Task: estimate the MACE-MPA-0 (machine-learned potential) result for Li8BaSrB4O12 (space group Cmmm).
Answer: K_0 66 GPa

Q: What does MACE-MPA-0+D3(BJ) (machine-learned potential) give for In2TeSe (space group R3m, #160)?
A: The K_0 is 25 GPa.

Task: estimate the DFT-LDA result for GeSi7 (space group Pm, #6).
Answer: K_0 94 GPa

Task: estimate the DFT (PBE) result for Pb2SSe (space group R-3m).
Answer: K_0 50 GPa

Task: estimate the SevenNet-0 (machine-learned potential) result for Sn2In6IrO8 (space group Fm-3m, #225).
Answer: K_0 96 GPa

Q: What does PET-OMAD-S (machine-learned potential) give for GeTaCSn (space group P3m1, #156)?
A: The K_0 is 107 GPa.

Q: What does MACE-MPA-0 (machine-learned potential) give for Zr5NbC3N3 (space group P3m1)?
A: The K_0 is 259 GPa.

Task: estimate the DFT (PBE) result for AlGa2As3 (space group I-4m2, #119) (with the lattice vectors of In2AlAs3).
Answer: K_0 29 GPa